First-principles data

With DFT-HSE06, we obtain for an O vacancy with added H near the interface of monoclinic HfO2(001) on amorphous SiO2 (within monoclinic HfO2, 0.5 Å away from interface no. 2) (remark: one site in one model; a metastable level; the passivant doesn't stay bonded at the defect; includes a wider rearrangement of the stack; its depth differs with its charge; this method missed its lab check) a transition level above valence band of monoclinic HfO2 (+3/+2) of 3.11 eV and a transition level above valence band of monoclinic HfO2 (+2/+1) of 2.04 eV.